DFT results

FeSi-type ruthenium monosilicide
functional: PBE
volume: 13.3 Å³/atom

C₂N₃Nb₅ (space group R3̄m), at 2 GPa
functional: SevenNet-l3i5 (machine-learned potential)
volume: 11.1 Å³/atom